Simulation summary

copper dialuminide (I4/mcm) by PBEsol (remark: not checked against measurements) -> Schottky disorder energy per formula unit, well-separated vacancies 3.53 eV, antisite defect pair formation energy in the dilute limit, without binding energy 1.37 eV, Cu Frenkel pair formation energy for well-separated defects 2.05 eV, Al Frenkel pair formation energy for well-separated defects 3.55 eV
InGaZnO4 (amorphous, low density, 5.53 g/cm³), O atom (bonded to 1 Ga and 2 Zn; 3.45 Å from the defect) at an O vacancy holding one H (charge +1; as H on metal; the missing O was bonded to 1 Ga and 2 Zn; nearest metals Ga at 1.7 Å, Zn at 2.0 Å, Ga at 3.0 Å, Zn at 3.1 Å and Ga at 3.7 Å) by r2SCAN (remark: such values missed their lab check; a learned potential made the glass) -> C_Q(¹⁷O) -5.52 MHz, η_Q 0.83
ZrSiO4 in non-crystalline form, reaction Si-O + H2O → Si-OH + H-O of one molecule with one Si-O bond, at one 1.67 Å bond picked for a low transition state, with the attacked Si bonded to 4 O, and the leaving O to 1 Si and 2 Zr at angles of 98° and 105° to the bond, at the transition state by r2SCAN+rVV10 (remark: a learned potential made the glass) -> net Bader charge of the silicon atom under attack 3.22 e, Bader charge q(O) of the leaving atom -1.26 e, net Bader charge on the reacting molecule's O -1.44 e, Bader charge q(H) of the transferred atom 0.70 e
reaction Ru(cod)(CO)3(g) + 2 HCHO(g) → Ru(s) + 4 C2H2(g) + 5 CO(g) + 4 H2(g), cod: 1,5-cyclooctadiene by rev-vdW-DF2 (remark: this method missed its lab check, putting depositions too far uphill) -> electronic energy of reaction 13.22 eV, free energy of reaction, ΔG_r, at 200 °C and a partial pressure of 1 bar for each gas 4.76 eV, free energy of reaction, ΔG_r, at 300 °C and a partial pressure of 1 bar for each gas 3.27 eV, free energy of reaction, ΔG_r, at 400 °C and a partial pressure of 1 bar for each gas 1.78 eV